{"formula": "the aqueous cleavage of the Si-Si bond of Si(OH)3-SiH2CH3 (a cluster model of carbon-doped silicon) by water", "case": "3 further explicit waters, in pure water, associative path", "xc": "ωB97M-V/SMD//B3LYP-D4", "remark": "this method missed its lab check", "Gibbs free energy barrier at 25 °C (largest rise from the reactants or any preceding minimum) [kJ/mol]": 122.5, "decadic logarithm of the Eyring–Polanyi rate per bond in s⁻¹ at 25 °C in neat water": -8.7}
{"formula": "hydroxylated wz-ZnO(0001) (5.6 μ-OH nm⁻²)", "case": "surface Zn atom (bonded to 4 O; 1.4 Å below the adsorbate-free surface's top heavy atom) beside intact adsorbed SiMe3(NMe2), coverage 0.92 per nm²", "xc": "HSE06 ΔSCF on r2SCAN+rVV10 geometries", "remark": "its lab check passed, but had no case like this; the slab has an unscreened polarization field; the slab's own field lowers the top's lines by roughly 0.2 eV against the substrate's; its calibration, in a metal, may not carry over; a bond of the surface opens", "BE(Zn 2p3/2) relative to E_vac of the surface prior to adsorption (single-line experimental calibration) [eV]": 1024.74}
{"formula": "gallium nitride", "case": "(B_{Ga}–Ga_{i}) defect complex, charge +1, Cs symmetry, atom: the defect's B, with 1 N and 4 Ga as neighbours", "xc": "DFT (r2SCAN)", "ω_E (stiffest axis, all other atoms clamped) [cm⁻¹]": 1449, "middle principal Einstein frequency of the atom with the rest of the lattice held fixed [cm⁻¹]": 337, "Einstein wavenumber along the softest principal axis (all other atoms fixed) [cm⁻¹]": 326}
{"formula": "zirconium carbide", "sg": "Fm-3m, cubic", "case": "in shear on (110) along [1-10], other stresses relaxed", "xc": "DFT (r2SCAN)", "remark": "past the first instability in r2SCAN", "volume strain ε_V under 14% applied shear strain [%]": 2.7, "volume strain ε_V under 17.5% applied shear strain [%]": 4.1, "volume strain ε_V under 21% applied shear strain [%]": 5.9, "volume strain ε_V under 24.5% applied shear strain [%]": 7.8, "volume strain ε_V under 28% applied shear strain [%]": 9.7, "volume strain ε_V under 31.5% applied shear strain [%]": 11.9}
{"formula": "c-indium oxide", "case": "Se_{O} defect, net spin 1 μB at charge +5 and 0 μB at charge +4", "xc": "DFT (r2SCAN)", "remark": "it has rearranged away from the named sites; one charge is never the lowest (negative U); an unsure charge correction; one charge would lose its carrier to a band; such values missed their lab check", "effective vibrational energy ħΩ of the charge +5 state along the +5/+4 configuration coordinate [meV]": 25, "Franck–Condon relaxation energy in charge state +4 after a vertical transition from charge state +5 [eV]": 0.86, "Huang–Rhys factor on the q = +4 potential energy surface, starting from the q = +5 structure": 27, "effective vibrational energy ħΩ of the charge +4 state along the +5/+4 configuration coordinate [meV]": 27, "0 K emission peak width (FWHM) for capture of a CBM electron by the +5 charge state [eV]": 0.43}
{"formula": "isolated slab with 6 metal-atom layers built from bulk antipolar Pbca ZrO2 in the (001) orientation", "case": "indexed on a 10.1 × 5.3 × 5.1 Å cell, bare, doped with 2 Y for Zr and 1 O vacancy per 53 Å² cell, dopants in the outermost cation layer", "xc": "LDA on r2SCAN+rVV10 geometries", "remark": "the same calculation in r2SCAN+rVV10 missed its lab check; includes a lasting rearrangement of the host; the doped film is only metastable with the dopants in the middle; includes a rearrangement of a face with the dopants in the middle", "dopant segregation energy E_seg referenced to the film's middle layers (negative when segregation is favoured) [eV per Y]": -0.602}
{"formula": "reaction Si2Cl6* → 2 SiCl3* on Si-terminated PtSi(011) (axes b < a < c) precovered with 3.8 PF3 per nm²", "case": "1.58 nm² cell", "xc": "RPBE//rev-vdW-DF2", "remark": "the layer has a lower arrangement that the search missed; the surface itself rearranges; only an estimate, as no saddle converged", "transition-state level on the energy profile, with the gas-phase reactant as zero [eV]": 3.33}
{"formula": "bare anatase TiO2(101)", "case": "surface Ti atom (bonded to 5 O, and to F of the adsorbate; 0.4 Å below the adsorbate-free surface's top heavy atom; one of 2 alike) beside reacted XeF2 (split into Xe (with no bond to the surface) and 2 × F (on Ti)), coverage 0.86 per nm²", "xc": "r2SCAN ΔSCF on r2SCAN+rVV10 geometries", "remark": "its lab check passed, but had no case like this; other products may be lower; less sure, as electrons probably drifted into a level that the hole pulls down; less sure for a transition metal in a compound", "ΔBE(Ti 2p3/2) vs. the substrate peak [eV]": 0.11, "screening component of the substrate-referenced titanium 2p3/2 binding-energy shift [eV]": 0.41}
{"formula": "HI(ads) + O(ads) → OH(ads) + I(ads) on Al-terminated NiAl(100)", "xc": "r2SCAN+rVV10//rev-vdW-DF2", "remark": "the same calculation in rev-vdW-DF2 missed its lab check; probably too high; no saddle, as the path falls straight to the products; the top lies below the separated reactants or products", "activation energy along the proposed path, from separately adsorbed reactants [eV]": -0.28}
{"formula": "bare Cu2O(111)", "case": "surface O atom (bonded to 2 Cu, and to C of the adsorbate; 0.1 Å above the adsorbate-free surface's top heavy atom) beside intact adsorbed Mo(CO)6, coverage 0.81 per nm²", "xc": "HSE06 ΔSCF on r2SCAN+rVV10 geometries", "remark": "its lab check passed, but had no case like this; another termination may be more stable; the surface is metastable, as it has a lower form; partly dissociated, with a bond stretched by over 18%; includes a rearrangement of the slab; a bond of the surface opens; less sure, as electrons probably drifted into a level that the hole pulls down", "BE(O 1s) relative to E_vac of the surface prior to adsorption (single-line experimental calibration) [eV]": 537.01, "ΔBE(O 1s) vs. the substrate peak [eV]": 1.34}
{"formula": "AlEt3 adsorbed on a free monolayer of WS2", "case": "coverage 0.72 per nm², intact", "xc": "rev-vdW-DF2//r2SCAN+rVV10", "remark": "not checked against measurements; counts from the monomer, though the vapour can be largely dimers", "E_slab+ads − E_slab − E_ads,free [eV]": -0.73}
{"formula": "tetragonal P42/nmc HfO2 co-doped with La on 3.12% of cation sites and H on 1.56% of anion sites", "case": "stress-free, one quasi-random Hf31LaO63H cell", "xc": "r2SCAN+rVV10", "remark": "this method missed its lab check", "ΔE relative to the polar Pca2_1 phase [meV per formula unit]": 83.2}
{"formula": "SiH(OSiH3)2–OSiH3 + HF2⁻ reaction in water (Si–O cleavage, cluster model of HSQ)", "case": "3 further explicit waters, etchant at 1 mol/L, associative path", "xc": "ωB97M-V/C-PCM//B3LYP-D4", "remark": "this method missed its lab check", "relative free energy of the product complex (PC) at 25 °C, with the sum of the isolated reactants set to zero [kJ/mol]": 17.2}
{"formula": "antimony telluride", "sg": "R-3m, rhombohedral", "case": "tetradymite structure, in tension along [2-1-10], other stresses relaxed", "xc": "r2SCAN+rVV10", "remark": "past the first instability in r2SCAN+rVV10", "stored elastic energy at 7.5% elongation [meV atom⁻¹]": 28.1, "stored elastic energy at 10% elongation [meV atom⁻¹]": 47.3, "stored elastic energy at 12.5% elongation [meV atom⁻¹]": 69.1, "stored elastic energy at 13.8% elongation [meV atom⁻¹]": 80.5, "stored elastic energy at 15% elongation [meV atom⁻¹]": 91.9, "stored elastic energy at 17.5% elongation [meV atom⁻¹]": 115.5}
{"formula": "substitutional Fe on the Mo site next to Te vacancy in freestanding 2H-MoTe2 monolayer", "xc": "rev-vdW-DF2", "remark": "such values missed their lab check", "(+/0) level relative to the valence band maximum [eV]": -0.11, "(+/0) level's depth below the conduction band minimum [eV]": 1.22, "ε(+1/0) vs. vacuum [eV]": -5.19, "(0/−) level relative to the valence band maximum [eV]": 0.50, "(0/−) level's depth below the conduction band minimum [eV]": 0.60, "ε(0/-1) vs. vacuum [eV]": -4.58}
{"formula": "a-GaZnO (Ga:Zn = 1:1)", "case": "Ga atom (bonded to 4 O; 3.36 Å from the defect) at an O vacancy holding one H (charge +1; as H on metal; the missing O was bonded to 2 Ga and 1 Zn; nearest metals Ga at 1.8 Å, Zn at 2.1 Å, Ga at 2.8 Å, Zn at 2.9 Å and Ga at 3.2 Å)", "xc": "HSE06 on r2SCAN geometries", "remark": "such values missed their lab check; a learned potential made the glass", "⁷¹Ga quadrupolar coupling constant C_Q [MHz]": -18.6}
{"formula": "β-silicon nitride", "case": "(Mg_{Si}–Ti_{Si}) defect complex, charge -2, atom: Ti with 4 N at 1.77 to 1.92 Å, part of the defect", "xc": "r2SCAN ΔSCF", "remark": "such values missed their lab check, which had only other elements", "Ti 2p core-level binding energy shift relative to substitutional Ti on the Si site in charge state 0 [eV]": -1.41, "initial-state component of the Ti 2p XPS chemical shift, referenced to titanium substituting for silicon in the 0 charge state [eV]": -1.55, "final-state contribution to the Ti 2p core-level shift relative to Ti on the Si site in charge state 0 [eV]": 0.14}
{"formula": "bare Ni(111)", "case": "ordered monolayer of the carboxylic acid C7H5F9O2 (R-COOH → RCOO* + ½ H2, R = 1H,1H,2H,2H-perfluorohexyl), 2.4 molecules per nm², 1 per cell", "xc": "r2SCAN+rVV10 on rev-vdW-DF2 geometries", "remark": "this kind of calculation missed its lab check; such changes were mostly too negative", "work function change upon coating [eV]": 0.33}
{"formula": "polar Pca2_1 Hf0.5Zr0.5O2(001) slab between the Ti faces of two TiN(111) electrodes shorted together", "case": "8 cation planes thick, ordered alloy, rock-salt TiN strained to fit the film, abrupt single-domain model, polarization counted from cubic fluorite, polarized from bottom to top, with one added O atom between cation planes 7 and 8 from the bottom, one per 79 Å², neutral cell, planes counted from the interface that the polarization points away from", "xc": "r2SCAN+rVV10", "remark": "not checked against measurements; the added atom left the layer that it was put in; the film became distorted at an interface", "out-of-plane polar off-centering of cations relative to anions in cation plane 2 [angstrom]": 0.26, "out-of-plane polar off-centering of cations relative to anions in cation plane 3 [angstrom]": 0.27, "out-of-plane polar off-centering of cations relative to anions in cation plane 4 [angstrom]": 0.27, "out-of-plane polar off-centering of cations relative to anions in cation plane 5 [angstrom]": 0.28, "out-of-plane polar off-centering of cations relative to anions in cation plane 6 [angstrom]": 0.28, "out-of-plane polar off-centering of cations relative to anions in cation plane 7 [angstrom]": 0.17}
{"formula": "inward diffusion of N at the Si-terminated tetragonal WSi2(112) surface", "case": "the most weakly bound atom of an adsorbed layer of 9.7 N atoms/nm² (8 per cell), with the others left on the surface, from its most stable site up to 2.15 Å deep to that 2.15 to 4.3 Å deep", "xc": "r2SCAN+rVV10 on rescaled rev-vdW-DF2 geometries", "remark": "not checked against measurements; the layer reconstructs the surface, and other reconstructions may be lower", "overall activation barrier E_a (not ZPE-corrected) [eV]": 3.36}
{"formula": "Mo((CH3)3CN)2(N(CH3)2)2* → Mo((CH3)3CN)2(N(CH3)2)* + N(CH3)2* on Mo(110) at an Zn precoverage of 14.3 nm⁻²", "case": "1.75 nm² cell", "xc": "r2SCAN+rVV10//rev-vdW-DF2", "remark": "the same calculation in rev-vdW-DF2 missed its lab check on clean surfaces' barriers; DFT didn't follow the whole path", "intrinsic activation energy of the surface step, from the adsorbed reactant [eV]": 0.79, "transition-state level on the energy profile, with the gas-phase reactant as zero [eV]": -0.95}
{"formula": "zinc blende ZnS", "sg": "F-43m, cubic", "case": "(Ag_{Zn}–Al_{Zn}) defect complex, charge 0, atom: Al with 4 S at 2.23 to 2.28 Å, part of the defect", "xc": "DFT (r2SCAN)", "Al Bader charge q (ground state) [e]": 2.28}
{"formula": "ZnTe (F-43m) with a substitutional phosphorus concentration of 1.1×10²¹ cm⁻³ (6.25% of the tellurium sublattice)", "case": "periodic array of neutral dopants, at the undoped r2SCAN+rVV10 lattice, no spin-orbit coupling", "xc": "HSE06 on r2SCAN geometries", "remark": "not checked against measurements", "ΔE_V on doping (host-core aligned) [eV]": 0.097, "VBM spectral weight [%]": 97, "P contribution to the valence band maximum [%]": 5.1, "conduction-band shift ΔE_c relative to the undoped crystal, aligned at the host cores [eV]": 0.007, "remaining spectral weight at the bottom of the conduction band [%]": 99, "proportion of the CBM wavefunction residing on P [%]": 3.7}
{"formula": "Al2O3 on GaN(0001)", "case": "O vacancy (charge +2; 1.1 Å into the amorphous Al2O3 from the interface at the Ga face (0001) of GaN; nearest its centre are Al at 2.3 Å, Ga at 2.4 Å and O at 2.6 Å) in a stack", "xc": "PBEsol on HSE06 geometries", "remark": "atoms' shifts narrowly missed their lab check; one small model of the interface; the glass has partly ordered; includes a wider rearrangement of the stack", "initial-state shift in the 1s binding energy of one oxygen atom caused by the defect centered 3.0 Å away [eV]": 0.50, "initial-state shift in the 1s binding energy of one nitrogen atom caused by the defect centered 3.0 Å away [eV]": 0.98, "initial-state shift in the 1s binding energy of one nitrogen atom caused by the defect centered 3.1 Å away [eV]": 0.83, "initial-state shift in the 1s binding energy of one oxygen atom caused by the defect centered 3.2 Å away [eV]": -0.46, "initial-state shift in the 2p binding energy of one gallium atom caused by the defect centered 3.4 Å away [eV]": 0.50, "defect-induced Al 2p core-level binding energy shift (initial-state approximation, single atom at 3.5 Å from the defect centre, 3rd highest in value of 3 groups there) [eV]": -0.37}
{"formula": "gas-phase abstraction Ru(Me-amd)2(CO)2 + OH → Ru(CH3NC(CH2)NCH3)(Me-amd)(CO)2 + H2O", "case": "Me-amd: N,N'-dimethylacetamidinate", "xc": "ωB97M-V//ωB97X-D3(BJ)", "Eckart tunnelling factor κ at 100 °C for the highest TS": 1.4, "Eckart tunnelling factor κ at 200 °C for the highest TS": 1.2, "Eckart tunnelling factor κ at 300 °C for the highest TS": 1.2, "Eckart tunnelling factor κ at 400 °C for the highest TS": 1.1}
{"formula": "aluminum nitride", "case": "(O_{N}–O_{N}) defect complex, charge +1, spin 1/2, about Cs symmetry, nucleus: Al with 2 N at 1.88 to 1.91 Å and 2 O at 1.99 to 2.00 Å, with the most spin", "xc": "r2SCAN on HSE06 geometries", "remark": "this charge is never the stable one; the isotropic part lacks core polarization", "isotropic hyperfine parameter a for ²⁷Al [MHz]": 417, "²⁷Al anisotropic hyperfine constant b (A∥ = a + 2b) [MHz]": 21.4}
{"formula": "a shorted capacitor of polar (Pca21) ZrO2 (111) between V(111) electrodes", "case": "6 cation planes thick, bcc V strained to fit the film, abrupt single-domain model, polarization counted from cubic fluorite", "xc": "r2SCAN+rVV10", "remark": "this method missed its lab check; an electrode reconstructed; includes any change in the interface's bonding", "switching-induced shift of the electron injection barrier (P away from minus toward the electrode) [eV]": -0.16, "screening length λ_eff [angstrom]": -0.021}
{"formula": "2H-molybdenum diselenide", "sg": "P6_3/mmc, hexagonal", "case": "Pt_{i} defect", "xc": "r2SCAN+rVV10", "nearest-neighbour Pt–Se distance, charge state 0 [angstrom]": 2.31}
{"formula": "isolated slab with 10 metal-atom layers built from bulk P42/nmc ZrO2 in the (112) orientation", "case": "indexed on a 3.6 × 3.6 × 5.2 Å cell, bare", "xc": "PBEsol on r2SCAN+rVV10 geometries", "remark": "not checked against measurements; it may have no barrier to the lower form; only metastable", "γ_surf (mean of both faces) [J/m²]": 1.56, "relative energy with the bulk monoclinic (P21/c) phase set to zero [meV per cation]": 439.6, "magnitude of the vacuum-level offset between the two faces [eV]": 0.00}
{"formula": "tetragonal strontium titanate", "case": "Au_{Ti} defect, charge -2, spin 1/2, about C1 symmetry, nucleus: Ti with 6 O at 1.81 to 2.03 Å, 3.92 Å from the atom with the most spin", "xc": "r2SCAN on HSE06 geometries", "remark": "not checked against measurements; this charge is never the stable one; some of the distortion may be the host's own", "e²qQ/h of ⁴⁷Ti [MHz]": -19.1}
{"formula": "HfO2", "sg": "Pca21", "case": "Si on Hf's site next to Ti on Hf's site, charge -1, C1 symmetry", "xc": "PBEsol at r2SCAN's lattice", "mean Si–O distance over 3 neighbors of the defect Si atom in a 96-site cell with one k-point [angstrom]": 1.792}
{"formula": "rutile germanium dioxide", "sg": "P4_2/mnm, tetragonal", "case": "(Sb_{Ge}–V_{Ge}) defect complex, charge -2, spin 1/2, about C1 symmetry, nucleus: O with 2 Ge at 1.91 Å, with the most spin", "xc": "hybrid DFT (HSE06)", "¹⁷O principal hyperfine coupling constant (smallest in magnitude) [MHz]": 74.0, "intermediate-magnitude principal value of the ¹⁷O hyperfine tensor [MHz]": 78.2, "largest-magnitude principal value of the ¹⁷O hyperfine tensor [MHz]": -322, "core contribution to the ¹⁷O Fermi contact term [MHz]": 113}